BH2OH* → BH2* + OH* on Mo(110)
functional: r2SCAN+rVV10//rev-vdW-DF2
remark: the same calculation in rev-vdW-DF2 missed its lab check
forward activation barrier from the adsorbed reactant: 0.73 eV
transition-state energy referenced to the vapour-phase reactant: -1.69 eV

splitting of chemisorbed Ru(CH2CHCH) into a ruthenium adatom and adsorbed CH2CHCH on Ru(0001)
functional: RPBE//rev-vdW-DF2
forward activation barrier from the adsorbed reactant: 0.39 eV